Simulation summary

Na2MnZnSb2 (space group P-4m2), +1% equibiaxial strain in (001) | PBE | highest spin magnetic moment among all atomic sites 3.821 μB | strain energy per atom 0.890 meV/atom | average in-plane stress (σ_xx + σ_yy)/2 (tensile > 0) 0.606 GPa
Sr3MnSi2O8 (space group C2/c) | r²SCAN | highest spin magnetic moment among all atomic sites 4.550 μB
ordered TiCl1.5I1.5 (space group Amm2) | HSE03 | highest spin magnetic moment among all atomic sites 0.000 μB
Cd4MnS5 (space group R3m), -1% equibiaxial strain in (0001) | LDA | highest spin magnetic moment among all atomic sites 3.974 μB | strain energy per atom 1.643 meV/atom | average in-plane stress (σ_xx + σ_yy)/2 (tensile > 0) -1.071 GPa
CoMgCr4O8 (space group F-43m) | HSE03 (remark: not the ground state) | highest spin magnetic moment among all atomic sites 2.904 μB
NaCaCrF6 (space group P-31c) | r²SCAN | highest spin magnetic moment among all atomic sites 2.870 μB
MnNBr (space group P-6m2) | rVV10 (remark: not the ground state) | highest spin magnetic moment among all atomic sites 4.314 μB
Na2CoSnO4 (space group C2/m), ε_biax = +2% in the (001) plane, all other strains zero | PBE | highest spin magnetic moment among all atomic sites 2.506 μB | strain energy per atom 6.464 meV/atom | average in-plane stress (σ_xx + σ_yy)/2 (tensile > 0) 4.167 GPa
LaFeSc2O6 (space group I-42m) | r²SCAN (remark: not the ground state) | highest spin magnetic moment among all atomic sites 4.042 μB
MnCr2O5 (space group Cmcm) | r²SCAN | highest spin magnetic moment among all atomic sites 3.340 μB
Li3CrFe2O6 (space group C2/m) | PBE+U | highest spin magnetic moment among all atomic sites 4.270 μB
NaSnNiF6 (space group P321) | r²SCAN | highest spin magnetic moment among all atomic sites 1.700 μB
Cs2CrVF10 (space group Pmc21) | PBE+U | highest spin magnetic moment among all atomic sites 2.020 μB
VCl2 (space group C2/m), +4.5% shear strain between [010] and [001] | r²SCAN | highest spin magnetic moment among all atomic sites 2.428 μB
LiAgMnF4 (space group P4122) | r²SCAN | highest spin magnetic moment among all atomic sites 4.610 μB
H2MnO2 (space group C2/m), +1% axial strain in the [100] direction | rev-vdW-DF2 | highest spin magnetic moment among all atomic sites 4.468 μB | strain energy per atom 0.077 meV/atom | uniaxial stress (tension positive) 0.893 GPa; vs lab value: unstrained H2MnO2 (trigonal, P-3m1): ordered moment = 4.9 μB (for Mn, 4.2 K)